AlInAg2Te4 (I-4) by r2SCAN+rVV10 -> incompressibility 47 GPa